Computed values

## ordered BaMg0.5Zn1.5Al2 in P-4m2, No. 115, neutral barium vacancy defect (Vac_Ba), supercell of 30 atoms
DFT (PBEsol) results
density of states within about 0.4 eV of the Fermi energy: 0.540 states/eV per atom

## Co2FeS4 in I41/amd, No. 141
r2SCAN+rVV10 results
density of states within about 0.4 eV of the Fermi energy: 0.735 states/eV per atom